First-principles data

We ran r2SCAN+D3(BJ) on YAuS2 (P2/m) and found that its atomic volume is 22.9 A^3/atom.
We ran PBEsol on Sc2SiTe (R-3m) (-1% biaxial strain in the (10-10) plane) and found that its atomic volume is 21.9 A^3/atom.